Simulation summary

r2SCAN+rVV10 predicts that Ca2PdSb (Fm-3m) has a width of the central 80% of the occupied Pd d states of 1.63 eV.
r²SCAN predicts that the Ac-Pd-Bi compound Ac4Pd5Bi (#71) has a width of the central 80% of the occupied Pd d states of 1.92 eV.
r²SCAN predicts that the Ac-Pd-Bi compound Ac3Pd4Bi (#47) has a width of the central 80% of the occupied Pd d states of 2.35 eV.
r²SCAN predicts that the Mg-Pd-Bi compound Mg4Pd3Bi (#123) has a width of the central 80% of the occupied Pd d states of 2.36 eV.